DFT results

| Crystal | Symmetry | Case | Theory | Result |
|---|---|---|---|---|
| monoclinic PtNi4 intermetallic | #12 | (100) surface, 10.8 Å thick film | PBEsol | mean distance to the nearest neighbour 2.421 Å; distance between the film's outermost nuclei 9.612 Å; shortest distance between two atoms 2.356 Å |
| trigonal TaSi3C4 | #156 | neutral Ta vacancy, cell size N_atoms = 32 | GFN1-xTB (tight binding) | density of states within about 0.4 eV of the Fermi level 0.285 states/eV per atom |
| tetragonal LaPdRuSn2 intermetallic | #119 | (100) surface, 6.7 Å thick film | PBE | work function 3.53 eV |
| trigonal TaMoSe2Te2 | #156 | - | LDA | density of states within about 0.4 eV of the Fermi level 0.435 states/eV per atom |
| Zr4Nb2SiCN4 | Cm | - | r2SCAN | density of states within about 0.4 eV of the Fermi level 0.422 states/eV per atom |
| trigonal ordered Ga0.5Al0.5Bi | #156 | (11-20) surface, 4.5 Å thick film | r2SCAN | ionization energy 4.94 eV |
| 3R-MoSe2 | R3m | sheet, 2 layers | TPSS | hole mass (harmonic mean over directions) 1.291 m_e |
| cubic Ba2ZnMoO6 (barium zinc molybdenum oxide) | #225 | N at the O position, 1 out of 24 | r2SCAN+D3(BJ) | largest spin moment on one atom 0.283 μB |